Compound, Method, Remark, ε(+1/0) − E_v [eV], E_c − ε(+1/0) [eV], Vacuum-referenced (+1/0) charge transition level [eV]
single In adatom on a freestanding 1T-PtS₂ monolayer, dielectric-dependent range-separated hybrid r2SCAN, such values missed their lab check, 2.06, 1.10, -5.20